First-principles data

formula  space group  case  theory  remark  ¹³C Fermi contact term a [MHz]  b(¹³C) (where A∥ = a + 2b) [MHz]  integrated spin magnetization in the atom's Voronoi volume [electrons]
diamond (C)  -  Zr_C defect, charge +1, spin 1/2, about Cs symmetry, nucleus: C with 4 C at 1.51 to 1.55 Å, 2.21 Å from the atom with the most spin, mean of 2 alike  DD-PBE0 on HSE06 geometries  -  24.6  4.53  0.034
3C-SiC  F4̄3m, No. 216  Co_Si defect, 3C polytype, charge 0, spin 1/2, about Cs symmetry, nucleus: C with 3 Si at 1.87 to 1.90 Å and 1 Co at 1.93 Å, 1.93 Å from the atom with the most spin, mean of 2 alike  PBEsol on HSE06 geometries  another electronic state than HSE06's  -5.58  -1.78  0.010